Computed values

## Mg2In2La2PtLi (P1)
HSEsol results
remark: doubtful: it includes the strain energy of another functional's geometry
energy of mixing from Mg4La2PtLi and In4La2PtLi in the Amm2 structure: -50.67 meV/atom